* Ti4N3 in R-3m: DFT (r2SCAN) spread of SC gap Δ(k) over the FS, r2SCAN 52 %, clean-limit coherence length (r2SCAN) 124 nm, London magnetic penetration depth of the defect-free crystal from r2SCAN 66 nm, r2SCAN product λ⟨ω²⟩ of EPC constant and mean square phonon frequency 942 meV², ωln 35.2 meV
* cubic dysprosium monosulfide in Fm-3m: DFT (r2SCAN) spread of SC gap Δ(k) over the FS, r2SCAN 59 %, clean-limit coherence length (r2SCAN) 224 nm, London magnetic penetration depth of the defect-free crystal from r2SCAN 36 nm, r2SCAN product λ⟨ω²⟩ of EPC constant and mean square phonon frequency 195 meV², logarithmic average phonon frequency ω_log in r2SCAN 11.7 meV, Jd (clean limit) 34 MA/cm²